Compound, Case, Method, Remark, C 1s binding energy shift relative to C bonded to 3 H and Al in gas-phase AlMe2Cl [eV]
amorphous SiO₂ surface at a coverage of 4.1 F atoms per nm², "C atom (in CH3; bonded to 3 H, and to Si of the surface) of reacted AlMe2Cl (split into CH3AlCl (on O) and CH3 (on Si)), surface coverage 0.69 nm⁻²", PBEsol ΔSCF on r2SCAN+rVV10 geometries, "not checked against measurements; one small patch, and a learned potential made the glass; the surface is metastable, as it has a lower form; other products may be lower", 0.55